First-principles data

## solid Ru(C5Me5)(CO)2Cl, molecular crystal, space group P-1, 2 formula units per primitive cell, an ordered model of a disordered crystal
rev-vdW-DF2 results
mean r(Ru–Cl): 2.437 Å
mean r(Ru–C): 2.152 Å
closest approach of oxygen and hydrogen atoms in different molecules: 2.40 Å
shortest intermolecular d(H···H): 2.24 Å
shortest intermolecular d(C···C): 3.38 Å
closest approach of ruthenium and carbon atoms in different molecules: 4.37 Å